Simulation summary

germanium monoselenide, point defect Sb_Ge in a sheet, 1 in 16 by r2SCAN+rVV10 -> maximum site-projected spin moment 0.176 μ_B
AuBe5-type ZrNi5 (F-43m), Y substituting for Zr, 1 in 4 by r²SCAN -> maximum site-projected spin moment 0.742 μ_B
ScFeCl6 (R3), two-dimensional crystal, 1 layer by rev-vdW-DF2 -> maximum site-projected spin moment 3.833 μ_B
Al11GeH36 (C2/m) by rSCAN -> maximum site-projected spin moment 0.160 μ_B
M-yttrium tantalate (C2/c), point defect Zr_Y, 1 in 4 by r²SCAN (remark: doubtful: differences from other cells or methods may come from unequal k-meshes, smearings or other settings) -> maximum site-projected spin moment 0.270 μ_B
Ruddlesden–Popper potassium tetrafluoronickelate by PBE -> maximum site-projected spin moment 1.593 μ_B; vs experiment: ordered moment = 2 μB (K2NiF4 type, for Ni)
(010)-oriented La2FeO2S2 surface (C2/m), 5.8 Å film by PBE -> maximum site-projected spin moment 3.444 μ_B
Ti3VO8 (Cmmm) by vdW-DF-cx -> maximum site-projected spin moment 0.796 μ_B
Ni23B6 (Fm-3m), point defect Pd_Ni (next to 4 Ni), 1 in 23 by PBE -> maximum site-projected spin moment 0.460 μ_B
Ti2TaVO8 (P1) by r2SCAN+D3(BJ)-ATM -> maximum site-projected spin moment 1.434 μ_B
molysite (iron(III) chloride) by optB88-vdW (remark: not the ground state) -> maximum site-projected spin moment 3.840 μ_B; vs experiment: ordered moment = 4.3 μB (for Fe, 4.2 K)
(111)-oriented L12 MnPt3 surface, 8.9 Å film by PBEsol -> maximum site-projected spin moment 3.904 μ_B
4H-cadmium(II) iodide, point defect S_I (site 1 of 2), 1 in 16 by PBE+D3 -> maximum site-projected spin moment 0.423 μ_B
Rb2MnHgF6 (Fm-3m) by r²SCAN -> maximum site-projected spin moment 2.931 μ_B
HfV2TiO8 (Pm) by PBEsol (remark: doubtful) -> maximum site-projected spin moment 1.007 μ_B
BaSi6N8O (Imm2), point defect Vac_Si^{0} (next to 4 N), 32-atom cell by r²SCAN (remark: doubtful: two programs disagree under PBEsol) -> maximum site-projected spin moment 1.128 μ_B